With LDA, we obtain for Sn3S2Se4 (C2/m) a direction-averaged hole mass mh (harmonic mean) of 0.516 m₀, a shear modulus (VRH average) of 22.24 GPa, an E_VRH of 55.98 GPa and a polycrystalline Poisson's ratio ν (Hill average) of 0.259. With r2SCAN+rVV10, we obtain for Sn2GeSi3N8 (Pm) (remark: doubtful) a direction-averaged hole mass mh (harmonic mean) of 2.090 m₀. With r2SCAN, we obtain for ZrAsBr (P3m1) (remark: doubtful) a direction-averaged hole mass mh (harmonic mean) of 1.045 m₀. Calculations on MgZnGe2O6 (Cm) with mBJ (remark: doubtful) yield a direction-averaged hole mass mh (harmonic mean) of 2.422 m₀. Calculations on MoSTe (Cm) with LDA yield a direction-averaged hole mass mh (harmonic mean) of 1.127 m₀. Calculations on Mg2Sn3Ge3O8 (Pm) with WC yield a direction-averaged hole mass mh (harmonic mean) of 1.673 m₀. Calculations on NaLiZrMoO6 (R3) with revTPSS (remark: doubtful) yield a direction-averaged hole mass mh (harmonic mean) of 3.147 m₀. Calculations on HfZrTiGeO8 (I-4) with PBE yield a direction-averaged hole mass mh (harmonic mean) of 2.141 m₀, a shear modulus (VRH average) of 53.60 GPa, an E_VRH of 147.7 GPa, a stiffness matrix element C11 of 373.8 GPa, a stiffness matrix element C12 of 170.9 GPa and a stiffness matrix element C13 of 118.0 GPa. With PBE+D3(BJ)+U, we obtain for MgCd2Zn3S3Se3 (P31m) a direction-averaged hole mass mh (harmonic mean) of 0.400 m₀ and a mixing enthalpy with respect to P3m1 MgZnSSe and P3m1 CdZnSSe of -1.679 meV/atom. With PBEsol, we obtain for TiGe2O6 (C2) (remark: doubtful) a direction-averaged hole mass mh (harmonic mean) of 3.946 m₀. With LDA, we obtain for TaReS4 (Pm) a direction-averaged hole mass mh (harmonic mean) of 0.678 m₀. Calculations on Pb4TeSSe2 (I4/mmm) with LAK yield a direction-averaged hole mass mh (harmonic mean) of 0.159 m₀. Calculations on InP3O9 (Cc) with PBE (remark: doubtful) yield a direction-averaged hole mass mh (harmonic mean) of 3.448 m₀. With LDA, we obtain for In2SeS (R3m) (remark: doubtful: the gap is so narrow that the bands may be inverted) a direction-averaged hole mass mh (harmonic mean) of 0.090 m₀. With LDA, we obtain for SnSiO4 (C2) a direction-averaged hole mass mh (harmonic mean) of 3.865 m₀. With optB88-vdW, we obtain for an atomically thin sheet of hafnium trisulfide (P21/m) (2-layer-thick film) a direction-averaged hole mass mh (harmonic mean) of 0.479 m₀.